Computed values

At the r2SCAN level, intermetallic NaCaAg$_2$ (space group Fm-3m) shows a net magnetization of 0.0 Bohr magnetons per atom.
At the r2SCAN+rVV10 level, MgTlAlGeAs$_4$ (space group I-4) shows a net magnetization of 0.0 Bohr magnetons per atom.
According to r2SCAN+D4, (CO$_2$)(BF$_3$)(CF$_4$)(ClO$_2$F)$_2$ (space group C2) has a net magnetization of 0.0 Bohr magnetons per atom.
At the PBEsol level, Cu$_3$Si (copper silicide) (space group Pm-3m) shows a net magnetization of 0.0 Bohr magnetons per atom.
At the r2SCAN level, CdGe6Si2S (space group R3m) shows a net magnetization of 0.0 Bohr magnetons per atom.
According to r2SCAN, Rb$_6$Si$_8$O$_{19}$ (space group C2) has a net magnetization of 0.0 Bohr magnetons per atom.
At the r2SCAN level, BeSi$_5$C$_4$N$_2$ (space group P-4m2) shows a net magnetization of 0.0 Bohr magnetons per atom.
At the r2SCAN level, spinel MgIn$_2$O$_4$ (space group Fd-3m) shows a net magnetization of 0.0 Bohr magnetons per atom.
At the r2SCAN level, marcasite-type RuSb$_2$ (space group Pnnm) shows a net magnetization of 0.0 Bohr magnetons per atom.
At the vdW-DF-cx level, Na2PdTeSe (space group Imm2) shows a net magnetization of 0.0 Bohr magnetons per atom.
According to r2SCAN, Ba$_4$ScNb$_3$O$_{12}$ (barium scandium niobium oxide) (space group Im-3m) (remark: the magnetic order is undecided) has a net magnetization of 0.0 Bohr magnetons per atom.
At the r2SCAN level, W$_3$N$_2$ (tungsten nitride) (space group R-3m) shows a net magnetization of 0.0 Bohr magnetons per atom.
At the HSE06 level, La$_3$Au$_3$BiSb$_3$ (lanthanum gold bismuth antimonide) (space group R3m) shows a net magnetization of 0.0 Bohr magnetons per atom.
At the r2SCAN+rVV10 level, NaPS2Sc2 (space group No. 164) shows a net magnetization of 0.0 Bohr magnetons per atom.
At the r2SCAN level, intermetallic FeNi$_2$Pt (space group P4/mmm) shows a net magnetization of 1.3 Bohr magnetons per atom.
According to PBEsol, intermetallic Ca$_4$HoAl$_{15}$ (space group R-3m) (remark: 4f moments left out) has a net magnetization of 0.0 Bohr magnetons per atom.
At the HSE06+D3 level, Bi$_2$S$_3$ (bismuth sulfide) (space group Pnma) shows a net magnetization of 0.0 Bohr magnetons per atom.
At the r2SCAN+rVV10 level, HoHCl$_2$ (space group P6$_3$/mmc) (remark: 4f moments left out) shows a net magnetization of 0.0 Bohr magnetons per atom.
At the r2SCAN+rVV10 level, CaGe2P2 (space group R-3m) shows a net magnetization of 0.0 Bohr magnetons per atom.
According to r2SCAN, Na$_3$Au$_5$S$_4$ (sodium gold sulfide) (space group Ccce) has a net magnetization of 0.0 Bohr magnetons per atom.
At the r2SCAN level, Zr$_2$CuSb$_3$ (zirconium copper antimonide) (space group P2$_1$/m) shows a net magnetization of 0.0 Bohr magnetons per atom.
According to SCAN, intermetallic ScAgSn (space group F-43m) has a net magnetization of 0.0 Bohr magnetons per atom.
According to r2SCAN, LiSn$_2$As$_2$ (lithium tin arsenide) (space group R-3m) has a net magnetization of 0.0 Bohr magnetons per atom.
At the r2SCANh level, tetragonal beta-Bi$_2$O$_3$ shows a net magnetization of 0.0 Bohr magnetons per atom.